Computed values

DFT-r2SCAN gives WIn2N4 (10-10) (space group #148) a surface formation energy of 1.36 J m-2.
r²SCAN+rVV10 gives Mg4C3N6Cl2 (space group #164) a cell volume per atom of 12.9 A^3/atom.
DFT-r2SCAN gives Al2GaScCa4O10 (012) (space group #14) a surface formation energy of 1.49 J m-2.
DFT-r2SCAN predicts that AlNiLa3O7 (space group #173) has a theoretical density of 6.16 g/cc, a decomposition energy (negative if stable) of 28 meV per atom and an E_coh of 6.54 eV atom⁻¹.
DFT-r2SCAN gives dinickel germanide (Ni2Ge) (space group #11) a net magnetization of 0.00 μB per atom.
DFT-r2SCAN gives the (100) surface of Ga2Al5IrO12 (space group P-1) a surface formation energy of 0.95 J m-2.
DFT-r2SCAN gives SnOs4Hf3 (space group #229) a cell volume per atom of 16.9 A^3/atom.
DFT-r2SCAN gives Al5Ag2Mn9 (space group #99) a shear modulus of elasticity of 64 GPa and a Young's modulus E of 154 GPa.